Task: estimate the r2SCAN+rVV10 result for the band of the O-H stretch of hydrogen-bonded OH bonded to Si (2 modes per cell) at the reacting site before the step O-H* + O-MoOCl3* → (O)2MoOCl2* + HCl (earlier: MoOCl4 binds at O-H and loses Cl as HCl) on OH-terminated amorphous SiO2 (4.1 OH nm⁻²) (cell covering 1.5 square nanometres) (remark: one small patch, and a learned potential made the glass).
Answer: average length of the stretching bonds 0.970 angstrom, bond-projected interatomic force constant in Cartesian coordinates 45.2 eV/Å² and length of the H···Cl or H···O hydrogen bond 2.05 angstrom